[Boltzmann equation in r2SCAN] stannite Ag2CdGeSe4 (space group #121): r2SCAN BTE mode-averaged phonon linewidth normalized by frequency at 300 K = 8.60 %
[DFT (PBEsol)] Sc12Co5Al (space group #71): net magnetization = 0.0 μB/atom
[DFT (r2SCAN)] Zr4BN2 (space group #63): clean-limit London penetration depth (r2SCAN, with any spin-orbit correction) = 80 nm, intrinsic coherence length ξ0 (r²SCAN, SOC-corrected where applicable) = 2359 nm, λ⟨ω²⟩ (r2SCAN, with any SOC correction) = 482 meV², logarithmic average phonon frequency ω_log in r2SCAN, including any spin-orbit correction = 27.7 meV, thermodynamic critical field μ₀H_c(T = 0 K) = 1 mT
[DFT (r2SCAN)] LiCaP(100) surface (space group #62): surface energy γ = 0.9 J/m2